DFT results

DFT-PBEsol run on BaSrBiI (R3m) finished: lowest zone-center optical phonon frequency (negative if imaginary) = 51.85 cm^-1